| compound | space group | case | theory | density of states within about 0.4 eV of the Fermi level [states/eV per atom] |
|---|---|---|---|---|
| V3Co | No. 223 | Co-site W (W_Co), 1 out of 8 | PBEsol | 0.990 |
| YAu4Zn3 | No. 166 | - | HSE06 | 0.322 |
| Sc7Ge2Te2 | No. 44 | - | r²SCAN+SOC | 0.884 |
| Ni5SbGe2S8 | I-4m2 | far pair | r²SCAN | 0.677 |